Computed values

compound	symmetry	system	theory	remark	result
orthorhombic Mn$_{3}$Co$_{5}$	No. 25	+1.5% biaxial strain in the (001) plane	GGA-PBEsol	-	average volume per atom 10.2 Å^3/atom
tetragonal NaZn$_{2}$AlSe$_{4}$	No. 121	-	PET-OMat-S (machine-learned potential)	-	Hill shear modulus 15.74 GPa; VRH Young's modulus 42.36 GPa; elastic modulus C$_{11}$ 63.61 GPa; elastic modulus C$_{12}$ 36.55 GPa; elastic modulus C$_{13}$ 39.38 GPa; elastic modulus C$_{33}$ 53.88 GPa
tetragonal Ru$_{4}$FeAl$_{3}$	No. 123	-	PET-OMat-S (machine-learned potential)	-	formation energy from the elements -0.48 eV/atom
D022 ZrAl3	I4/mmm	-	HSE06	-	electronic density of states near the Fermi level (within about 0.2 eV) 0.252 states/eV per atom; Fermi-surface average of v$_{F}$ 8.184 10⁵ m/s
tetragonal Ru$_{3}$Co$_{3}$Pt$_{2}$Ni$_{2}$	No. 99	-	MACE-MPA-0 (machine-learned potential)	-	average volume per atom 12.8 Å^3/atom
tetragonal dimolybdenum phosphide	No. 140	-	PET-OMAD-S (machine-learned potential)	-	bulk modulus 254 GPa
tetragonal Nb$_{2}$VPt	No. 131	no spin	LDA	doubtful: it includes the strain energy of another functional's geometry	energy relative to the ferromagnetically initialized configuration -0.30 meV per V atom
orthorhombic AgCuCoSn	No. 47	+3% shear strain between [010] and [100]	PET-OMAD-S (machine-learned potential)	-	wavenumber of the lowest-lying optical phonon at the Brillouin zone centre (negative if imaginary) 84.74 cm^-1
hexagonal BaMoSe$_{3}$	No. 194	-	LAK	-	magnetic moment per atom 0.33 Bohr magnetons per atom
PtGe4	P3121	-	SevenNet-0 (machine-learned potential)	-	Hill shear modulus 14.69 GPa; VRH Young's modulus 41.65 GPa; elastic modulus C$_{11}$ 99.66 GPa; elastic modulus C$_{12}$ 73.28 GPa; elastic modulus C$_{13}$ 77.23 GPa; elastic modulus C$_{33}$ 107.3 GPa
monoclinic CsCr$_{5}$Se$_{8}$	No. 12	at 2 GPa	HSE06	-	calculated energy gap 0.82 eV
tetragonal KTlCl$_{4}$	No. 88	+1.5% biaxial strain in the (100) plane	GW (G0W0@PBE)	-	calculated energy gap 4.94 eV
tetragonal YFeGe	No. 129	-	GGA-PBEsol	-	average volume per atom 17.7 Å^3/atom
orthorhombic TiPd$_{3}$	No. 59	+1.5% biaxial strain in the (001) plane	SOGGA	doubtful: the average over energy may be far from the value at the Fermi level itself, and can even change the other way	electronic density of states near the Fermi level (within about 0.2 eV) 0.507 states/eV per atom
Mg4SeSTe2	Ama2	-	DD-RSH-CAM	-	calculated energy gap 3.11 eV
rhombohedral Zn$_{2}$SbMn$_{3}$O$_{8}$	No. 166	-	GGA-PBEsol	not the ground state	calculated energy gap 0.00 eV